With HSEsol, we obtain for cubic Pt7Ga (Fm-3m, cubic) (lattice fixed to that of Rh7Ga) a calculated band gap Eg of 0.0 eV. With PET-MAD-S 1.6 (machine-learned potential), we obtain for Li2ThPbSe4 (P2/m) a ΔEf of -1.5 eV atom⁻¹.